Calculations on a neutral oxygen-site vacancy (VO) in Ba₅Au₂O₈ (space group I4/mmm) (30-atom cell, μi = μi(pure element)) with MACE-MPA-0 (machine-learned potential) yield a defect formation energy of 2.42 eV.
Calculations on a neutral H interstitial in LaYPd2 (space group P4/mmm) (32-atom cell, from the pure elements) with MACE-MPA-0 (machine-learned potential) yield a defect formation energy of -0.41 eV.
With WC, we obtain for a neutral cadmium-site vacancy (VCd) (site 2 of 4) in ordered Cd₀.₈₇₅Zn₀.₁₂₅S (space group Imm2) (32-atom cell, μi = μi(pure element)) (remark: doubtful: it includes the strain energy of another functional's geometry) a defect formation energy of 2.47 eV.
With r²SCAN, we obtain for a neutral H interstitial in AgBiW2O8 (space group C2/m) (24-atom cell, from the pure elements) a defect formation energy of 0.59 eV.
Calculations on a neutral Al vacancy (next to 8 Al, 2 Nb and 2 W) in NbWAl6 (space group C2/m) (24-atom cell, from the pure elements) with rSCAN (remark: doubtful: it includes the strain energy of another functional's geometry) yield a defect formation energy of 0.70 eV.
Calculations on a neutral titanium-site vacancy (VTi) in TiTaCo₃Cu (space group R3m) (24-atom cell, μi = μi(pure element)) with GGA-PBEsol yield a defect formation energy of 3.05 eV.
With HSE, we obtain for neutral bromine on the mercury site (BrHg) in HgPb₂Br₄ (space group C2/m) (35-atom cell, μi = μi(pure element)) (remark: doubtful: it includes the strain energy of another functional's geometry) a defect formation energy of 0.61 eV.
Calculations on a neutral phosphorus-site vacancy (VP) (3-fold site) in Sc₂Ni₁₂P₇ (space group P6̄) (42-atom cell, μi = μi(pure element)) with r2SCAN+rVV10 yield a defect formation energy of 1.96 eV.
With SCAN+rVV10, we obtain for a neutral cadmium-site vacancy (VCd) in CdIn₂Se₄ (space group I4̄2m) (28-atom cell, μi = μi(pure element)) (remark: doubtful: it includes the strain energy of another functional's geometry) a defect formation energy of 2.97 eV.
Calculations on a neutral Si vacancy (site 4 of 5) in SiSn (space group Imm2) (30-atom cell, Sn-rich) with revTPSS (remark: doubtful: it includes the strain energy of another functional's geometry) yield a defect formation energy of 1.38 eV.
Calculations on a neutral C vacancy in Si3CSn2 (space group Cm) (36-atom cell, from the pure elements) with HSE (remark: doubtful: it includes the strain energy of another functional's geometry) yield a defect formation energy of 0.62 eV.
Calculations on a neutral cadmium-site vacancy (VCd) (next to 4 S) in ordered CdS₀.₈Se₀.₂ (space group I4̄) (30-atom cell, μi = μi(pure element)) with r²SCAN yield a defect formation energy of 4.57 eV.
Calculations on neutral palladium on the gold site (PdAu) in PdAuO₂ (space group P6₃/mmc) (32-atom cell, μi = μi(pure element)) with LAK (remark: doubtful: it includes the strain energy of another functional's geometry) yield a defect formation energy of -0.49 eV.
With BEEF-vdW, we obtain for a neutral gold-site vacancy (VAu) in Au₂Cu₃ (space group R3̄m) (Cu-rich case, periodic cell with 35 atoms) (remark: doubtful: it includes the strain energy of another functional's geometry) a defect formation energy of 0.86 eV.
Calculations on a neutral copper-site vacancy (VCu) in a sheet of CuGeO₃ (30-atom cell, μi = μi(pure element)) with r²SCAN (remark: not the ground state) yield a defect formation energy of 3.21 eV.
Calculations on a neutral selenium-site vacancy (VSe) (next to 3 Cd and 1 Pb) in PbCd₃Se₃Te (space group Pmm2) (32-atom cell, μi = μi(pure element)) with PET-OMat-S (machine-learned potential) yield a defect formation energy of 2.33 eV.
With GGA-PBEsol, we obtain for neutral cobalt on the scandium site (CoSc) in Sc₃Co₂In₄ (space group P6̄) (27-atom cell, μi = μi(pure element)) a defect formation energy of 2.65 eV.
With rVV10, we obtain for a neutral selenium-site vacancy (VSe) (site 8 of 9) in Hf₄TaSSe₉ (space group P1) (30-atom cell, μi = μi(pure element)) a defect formation energy of 2.56 eV.
Calculations on a neutral phosphorus-site vacancy (VP) (next to 2 Os and 2 P) in alpha-OsP₄ (P-rich case, periodic cell with 30 atoms) with SevenNet-0 (machine-learned potential) yield a defect formation energy of 1.45 eV.
With HSE, we obtain for a neutral bromine-site vacancy (VBr) (20-fold site) in AgBi₃O₄Br₂ (space group Amm2) (30-atom cell, μi = μi(pure element)) (remark: doubtful: it includes the strain energy of another functional's geometry) a defect formation energy of 3.06 eV.
With PET-OMAD-S (machine-learned potential), we obtain for a neutral Au vacancy in AuAg2In (space group P-3m1) (36-atom cell, from the pure elements) a defect formation energy of 1.00 eV.
Calculations on a neutral hydrogen interstitial (Hᵢ) in BaPdRhGe₂ (space group I4̄m2) (25-atom cell, μi = μi(pure element)) with r2SCAN+SOC (remark: doubtful: it includes the strain energy of another functional's geometry) yield a defect formation energy of 0.50 eV.
Calculations on a neutral Pt interstitial in Ca3Pt2Ge3 (space group P21/m) (32-atom cell, from the pure elements) with r2SCAN+SOC (remark: doubtful: it includes the strain energy of another functional's geometry) yield a defect formation energy of 0.54 eV.
With r²SCAN, we obtain for a neutral nitrogen self-interstitial (Nᵢ) in ScHf₃N₂ (space group P3̄m1) (36-atom cell, μi = μi(pure element)) a defect formation energy of -3.95 eV.